{"compound": "anatase TiO2 with 1 Be for Ti and 2 Sb for Ti in 16 formula units", "system": "lowest arrangement found, stress-free, space group P1", "method": "r2SCAN+rVV10", "remark": "not checked against measurements", "effective coordination number of Ti": 5.8, "largest displacement of Ti from its ideal site [Å]": 0.14, "mean bond length of Be [Å]": 1.566, "shortest bond of Be [Å]": 1.551, "effective coordination number of Be": 3, "largest displacement of Be from its ideal site [Å]": 0.88}